DFT results

| formula | system | method | remark | result |
|---|---|---|---|---|
| reaction Cu(P(CH3)3)(acac)* → Cu(P(CH3)3)* + acac* on Al-terminated θ-CuAl2(001) | acac: acetylacetonate | harmonic transition-state theory on RPBE//rev-vdW-DF2 | the barrier may be too low, as DFT didn't follow the whole path | log10 of the reactive uptake coefficient per gas-surface collision at T = 300 °C 0.0 |
| reaction Rh(C2H4)2(Cp)* → Rh(C2H4)2* + (Cp)* on Rh(111) precovered with 12.7 H per nm² | 1.57 nm² cell | harmonic transition-state theory on optB88-vdW//rev-vdW-DF2 | the same calculation in rev-vdW-DF2 missed its lab check on clean surfaces' barriers; any barrier to entering the layer is left out; DFT didn't follow the whole path; the saddle is mainly another motion than the bond's breaking; may be too fast, as any rise to the separated fragments isn't counted | decadic logarithm of the reactive sticking coefficient at 300 °C in the absence of blocking by the layer 0.0 |
| loss of one H atom from adsorbed N<sub>2</sub>H<sub>4</sub> to the Mo(110) surface, leaving NH<sub>2</sub>NH* and H*, at a NH precoverage of 12.5 per nm² | 1.12 nm² cell | harmonic transition-state theory on RPBE//rev-vdW-DF2 | the barrier may be too high, as the path starts above the reactants' lowest state; any barrier to entering the layer is left out | decadic logarithm of the reactive sticking coefficient at 300 °C in the absence of blocking by the layer -16.7 |
| decomposition of surface-bound CH<sub>3</sub>CH<sub>2</sub>OH to surface-bound CH<sub>3</sub>CH<sub>2</sub>O and H on Ir(111) with 11.6 coadsorbed F atoms per nm² | 1.03 nm² cell | harmonic transition-state theory on optB88-vdW//rev-vdW-DF2 | the same calculation in rev-vdW-DF2 missed its lab check on clean surfaces' barriers; any barrier to entering the layer is left out | decadic logarithm of the reactive sticking coefficient at 300 °C in the absence of blocking by the layer 0.0 |
| reaction RuCp2* → Ru(Cp)* + (Cp)* on Ru(0001) precovered with 1.9 (Cp) per nm² | 1.59 nm² cell | harmonic transition-state theory on RPBE//rev-vdW-DF2 | DFT didn't follow the whole path; may be too fast, as any rise to the separated fragments isn't counted | decadic logarithm of the reactive sticking coefficient at 300 °C in the absence of blocking by the layer -26.9 |